Computed values

Crystal  Symmetry  Case  Method  Remark  Net spin on the atom (in its Voronoi cell) [electrons]
monoclinic HfO2  P21/c  Si on Hf's site next to W on Hf's site, charge -2, spin 1, about C1 symmetry, nucleus: Hf with 7 O at 2.07 to 2.22 Å, 3.16 Å from the atom with the most spin  DD-PBE0 on HSE06 geometries  may be spin-contaminated  0.002